Relaxed structures from a DFT study of a free-standing 0.85 nm diameter [001] nanowire of Ta2Si (I4/mcm); 18 atoms per repeat

They can include metastable forms, forms that only their symmetry keeps from distorting, and reference structures, such as a clean host or a free molecule. Many lattices were held, and may come from another functional.

A wire (6 Si and 12 Ta atoms), relaxed in PBEsol:
18
Lattice="5.0566 0 0 0 19.1 0 0 -9.55 16.5411" pbc="T F F"
Ta 2.494 4.731 5.041
Ta 5.05 3.23 5.091
Ta 2.49 2.143 6.048
Ta 5.031 5.967 6.182
Si 1.204 8.164 6.752
Si 1.262 4.041 7.137
Si 3.755 4.023 7.122
Si 3.902 8.26 7.101
Ta 5.038 1.953 7.725
Ta 2.534 6.173 7.829
Ta 2.505 3.062 9.197
Ta 5.029 4.755 9.192
Ta 0.139 7.389 9.21
Ta 5.039 1.984 10.279
Ta 2.515 6.012 10.536
Si 1.195 3.92 11.391
Si 3.829 3.923 11.399
Ta 5.053 6.221 11.638

A wire (6 Si and 12 Ta atoms), relaxed in PBEsol:
18
Lattice="5.0566 0 0 0 19.1 0 0 -9.55 16.5411" pbc="T F F"
Ta 2.528 4.716 5.035
Ta 0 3.217 5.092
Ta 2.528 2.136 6.057
Ta 0 5.961 6.167
Si 1.166 8.204 6.927
Si 3.891 8.204 6.927
Si 1.281 4.033 7.128
Si 3.776 4.033 7.128
Ta 0 1.954 7.728
Ta 2.528 6.176 7.83
Ta 2.528 3.068 9.194
Ta 0 4.756 9.19
Ta 0 7.384 9.219
Ta 0 1.993 10.28
Ta 2.528 6.026 10.536
Si 1.213 3.931 11.392
Si 3.844 3.931 11.392
Ta 0 6.225 11.648

A wire (6 Si and 12 Ta atoms), relaxed in r2SCAN:
18
Lattice="5.0566 0 0 0 19.1 0 0 -9.55 16.5411" pbc="T F F"
Ta 2.528 4.712 5.011
Ta 0 3.196 5.075
Ta 2.528 2.103 6.062
Ta 0 5.961 6.145
Si 1.144 8.218 6.947
Si 3.913 8.218 6.947
Si 1.283 4.024 7.108
Si 3.774 4.024 7.108
Ta 0 1.952 7.753
Ta 2.528 6.198 7.808
Ta 2.528 3.06 9.203
Ta 0 4.781 9.156
Ta 0 7.417 9.26
Ta 0 1.956 10.312
Ta 2.528 6.03 10.537
Si 1.2 3.936 11.374
Si 3.857 3.936 11.374
Ta 0 6.227 11.688

A wire (6 Si and 12 Ta atoms, net moment 1.3 μB), relaxed in r2SCAN:
18
Lattice="5.0566 0 0 0 19.1 0 0 -9.55 16.5411" pbc="T F F"
Ta 2.528 4.702 5.005
Ta 0 3.193 5.073
Ta 2.528 2.098 6.085
Ta 0 5.973 6.147
Si 1.153 8.227 6.948
Si 3.904 8.227 6.948
Si 1.282 4.031 7.108
Si 3.774 4.031 7.108
Ta 0 1.934 7.703
Ta 2.528 6.196 7.809
Ta 2.528 3.058 9.209
Ta 0 4.756 9.172
Ta 0 7.411 9.25
Ta 0 1.968 10.31
Ta 2.528 6.036 10.535
Si 1.203 3.939 11.39
Si 3.854 3.939 11.39
Ta 0 6.231 11.679
